First-principles data

Na6Au2Ga (space group R-3m) was studied in r2SCAN, where its unscreened Drude plasma energy equals 4.01 eV, its minimum unscreened plasma energy over polarizations equals 3.68 eV, its lowest plasmon energy equals 7.95 eV, its LSPR quality factor −ε′/ε″ (λ = 633 nm) equals 0.83, its solar energy absorption of an opaque layer equals 38 % and its visible light transmittance of a 10 nm film equals 52 %. Within r2SCAN, Sc4NbZn5 (space group P4/mmm) is found to have an unscreened Drude plasma energy of 3.45 eV, a minimum unscreened plasma energy over polarizations of 3.23 eV, a lowest plasmon energy of 14.06 eV, a solar energy absorption of an opaque layer of 47 %, a visible light transmittance of a 10 nm film of 26 % and an energy width ΔE of the hyperbolic window of 0.00 eV.